BEEF-vdW run on AlB2-type MgB2 (P6/mmm), S substituting for B, 1 in 48 (remark: doubtful: it includes the strain energy of another functional's geometry) finished: energy of substitution = 0.1 eV
BEEF-vdW run on WMoPd4 (P4/mmm), W-site Ta (Ta_{W}), 1 in every 9 substituted (remark: doubtful: it includes the strain energy of another functional's geometry) finished: energy of substitution = -1.0 eV
HSE06 run on Mg9InSn2 (P4/mmm), In-site Tl (Tl_{In}), 1 in every 4 substituted (remark: doubtful: it includes the strain energy of another functional's geometry) finished: energy of substitution = 0.2 eV
r2SCAN+rVV10 run on Ga3Al2BAs6 (P1), Al-site Si (Si_{Al}) (site 1 of 2), 1 in every 4 substituted finished: energy of substitution = 1.8 eV
r2SCAN+rVV10 run on CdAs2 (I4122), Sr substituting for Cd, 1 in 16 (remark: doubtful: it includes the strain energy of another functional's geometry) finished: energy of substitution = -1.7 eV
WC run on Ti2SiMoC4 (P3m1), C-site Ge (Ge_{C}) (next to 1 Si and 3 Ti), 1 in every 16 substituted (remark: doubtful: it includes the strain energy of another functional's geometry) finished: energy of substitution = 2.5 eV
PBEsol run on GaAl5As4Sb2 (P2), Al-site Be (Be_{Al}) (site 1 of 3), 1 in every 10 substituted finished: energy of substitution = 1.0 eV
r2SCAN run on CaYNi2As2 (P6_3/mmc), Ni-site Cu (Cu_{Ni}), 1 in every 12 substituted finished: energy of substitution = 0.1 eV
r2SCAN+rVV10 run on chalcopyrite CuGaS2 (I-42d), Cu-site Sc (Sc_{Cu}), 1 in every 10 substituted finished: energy of substitution = 0.2 eV
r2SCAN-L run on YAu2Al4Si (P4/nmm), Au-site Cu (Cu_{Au}) (5-fold site), 1 in every 8 substituted (remark: doubtful: it includes the strain energy of another functional's geometry) finished: energy of substitution = 0.5 eV
r2SCAN run on TiMoSe3Te (P3m1), Se-site P (P_{Se}) (site 2 of 3), 1 in every 12 substituted (remark: doubtful: it includes the strain energy of another functional's geometry) finished: energy of substitution = 1.1 eV
PET-OMAD-S (machine-learned potential) run on Hf2Cu2Ga (P4/mbm), Li substituting for Ga, 1 in 6 finished: energy of substitution = 1.4 eV
TM run on Pd5AuIn3 (P63/mcm), Zn substituting for Pd (14-fold site), 1 in 20 (remark: doubtful: it includes the strain energy of another functional's geometry) finished: energy of substitution = 0.0 eV
LDA run on Hf3ZrO (Pm-3m), O-site N (N_{O}), 1 in every 8 substituted (remark: doubtful: it includes the strain energy of another functional's geometry) finished: energy of substitution = 1.7 eV
HSE06 run on TiNiSnS3, Bi substituting for Sn in a sheet, 1 in 6 (remark: doubtful: it includes the strain energy of another functional's geometry) finished: energy of substitution = 0.0 eV
r2SCAN+SOC run on BaZnSn (P6_3/mmc), Zn-site Ga (Ga_{Zn}), 1 in every 8 substituted finished: energy of substitution = -0.1 eV